DFT results

Crystal; Symmetry; Theory; Result
Cs4AgBr3; Cmmm; r2SCAN+rVV10 shifted to the HSE06 gap; "n∞ 1.80; ε_inf 3.24; 589 nm refractive index 1.95; birefringence Δn at long wavelengths 0.019; birefringence value (Δn) at λ = 589 nm 0.085; direct absorption onset at α = 1 μm⁻¹ 2.73 eV"
K2NbCl4F2; C2/m; r2SCAN+rVV10 shifted to the HSE06 gap; "n∞ 1.71; ε_inf 2.91; 589 nm refractive index 1.74; birefringence Δn at long wavelengths 0.107; birefringence value (Δn) at λ = 589 nm 0.129; direct absorption onset at α = 1 μm⁻¹ 3.08 eV"
Li2BaPH; Cmcm; r2SCAN shifted to the HSE06 gap; "n∞ 2.55; ε_inf 6.52; 589 nm refractive index 2.90; birefringence Δn at long wavelengths 0.230; birefringence value (Δn) at λ = 589 nm 0.249; direct absorption onset at α = 1 μm⁻¹ 2.29 eV"
CsAuPuS3; Cmcm; r2SCAN+rVV10 shifted to the HSE06 gap; "n∞ 2.72; ε_inf 7.40; 589 nm refractive index 2.40; birefringence Δn at long wavelengths 0.722; birefringence value (Δn) at λ = 589 nm 0.166; direct absorption onset at α = 1 μm⁻¹ 1.42 eV"
BaAu2SiTe4; I222; r2SCAN shifted to the HSE06 gap with spin–orbit coupling; "n∞ 3.02; ε_inf 9.10; 589 nm refractive index 3.62; birefringence Δn at long wavelengths 0.332; birefringence value (Δn) at λ = 589 nm 0.613; direct absorption onset at α = 1 μm⁻¹ 1.64 eV"
YScBrCl2; C2/m; r2SCAN+rVV10 shifted to the HSE06 gap; "n∞ 2.63; ε_inf 6.93; 589 nm refractive index 2.26; birefringence Δn at long wavelengths 0.157; birefringence value (Δn) at λ = 589 nm 0.685; direct absorption onset at α = 1 μm⁻¹ 1.34 eV"
La2Fe2O3S2; I4/mmm; r2SCAN shifted to the HSE06 gap; "n∞ 2.28; ε_inf 5.22; 589 nm refractive index 2.37; birefringence Δn at long wavelengths 0.162; birefringence value (Δn) at λ = 589 nm 0.205; Abbe number Vd 19"
LiBaAgGeS4; I-4; r2SCAN shifted to the HSE06 gap; "n∞ 2.25; ε_inf 5.08; 589 nm refractive index 2.35; birefringence Δn at long wavelengths 0.078; birefringence value (Δn) at λ = 589 nm 0.094; direct absorption onset at α = 1 μm⁻¹ 3.62 eV"